Simulation summary

I-42m Cu2ZnGeSe4(103) on P63/mmc K3P(10-10) was studied in r2SCAN+rVV10, where its work of separation equals 1.19 J/m², its shortest distance across equals 2.22 Å and its interface dipole equals 2.54 eV. Gd3GaO6(110) with a FePt(100) overlayer was studied in r2SCAN+rVV10 (remark: this method failed a lab check: work of separation), where its work of separation equals 1.68 J/m².